At the PBE level, Al2 C2 Nb1 Ti3 in P3̄m1 (P3̄m1 ordering, 0% unlike pairs) (remark: doubtful: it includes the strain energy of another functional's geometry) shows an enthalpy of formation of -0.68 eV per atom.
According to r²SCAN, Hg5SeTe4 in I4/mmm has an enthalpy of formation of -0.05 eV per atom.